Computed values

At the r2SCAN+D4 level, AuS$_2$I (P$\bar{1}$, no. 2) shows a formation energy from the elements of 0.00 eV atom⁻¹.